Within DFT-r2SCAN, Te incorporated on the Al sublattice (Te_Al) (4-fold site) in sillimanite (Al2SiO5) (1 out of 16) (remark: doubtful: the cell isn't fully relaxed) is found to have a net magnetic moment of the simulation cell (spin only) of 1 μB and a largest local spin magnetic moment μ_spin of 0.170 μB.
Mo incorporated on the Ti sublattice (Mo_Ti) in perovskite CaTiO3 (space group Pnma) (with 12.5% molybdenum) was studied in DFT-r2SCAN, where its net magnetic moment of the simulation cell (spin only) equals 2 μB.
Te incorporated on the I sublattice (Te_I) in SrFeO6I (space group P312) (1 out of 6) was studied in DFT-r2SCAN (remark: not the ground state), where its net magnetic moment of the simulation cell (spin only) equals 29 μB and its largest local spin magnetic moment μ_spin equals 4.052 μB.
Within PBEsol+D3(BJ), As incorporated on the Te sublattice (As_Te) in CdHg3Se3Te (space group R3m) (1 out of 4) (remark: doubtful) is found to have a net magnetic moment of the simulation cell (spin only) of 0.005 μB and a largest local spin magnetic moment μ_spin of 0.001 μB.
A neutral In vacancy in HfMn4In (space group F-43m) (24-atom cell) was studied in DFT-PBEsol (remark: doubtful), where its net magnetic moment of the simulation cell (spin only) equals 0.512 μB.
Within DFT-PBEsol, vanadium incorporated on the S sublattice in MgSO4 (space group I-4) (1 out of 4) is found to have a net magnetic moment of the simulation cell (spin only) of 1 μB and a largest local spin magnetic moment μ_spin of 0.204 μB.
Hf incorporated on the Bi sublattice (Hf_Bi) in Na2InBiI6 (space group R3) (1 out of 4) was studied in DFT-PBEsol, where its net magnetic moment of the simulation cell (spin only) equals 1 μB and its largest local spin magnetic moment μ_spin equals 0.393 μB.
S incorporated on the Br sublattice (S_Br) in Rb2PtBr2I4 (space group I4/mmm) (1 out of 8) was studied in DFT-HSE06, where its net magnetic moment of the simulation cell (spin only) equals 1 μB and its largest local spin magnetic moment μ_spin equals 0.509 μB.
A neutral Sn-site vacancy (V_Sn) in CaCu3Sn4O12 (space group Im-3) (40 atoms per supercell) was studied in r²SCAN+D3(BJ)-ATM, where its net magnetic moment of the simulation cell (spin only) equals 2 μB and its largest local spin magnetic moment μ_spin equals 0.243 μB.
Cu incorporated on the Si sublattice (Cu_Si) (site 2 of 2) in α-SrSiO3 (space group C2/c) (1 out of 6) was studied in PBEsol+U (remark: doubtful: the moment doesn't fit the electron count, so bands are partly filled on this k-mesh), where its net magnetic moment of the simulation cell (spin only) equals 1.217 μB and its largest local spin magnetic moment μ_spin equals 0.403 μB.
A neutral Zn self-interstitial (Zn_i) in Cd2Zn4S3Se3 (space group P3m1) (48 atoms per supercell) was studied in DSH (remark: doubtful), where its net magnetic moment of the simulation cell (spin only) equals 0.500 μB and its largest local spin magnetic moment μ_spin equals 0.138 μB.
Vanadium incorporated on the Sn sublattice in wurtzite-stannite Ag2HgSnSe4 (1 out of 4) was studied in DFT-r2SCAN, where its net magnetic moment of the simulation cell (spin only) equals 0.998 μB and its largest local spin magnetic moment μ_spin equals 1.220 μB.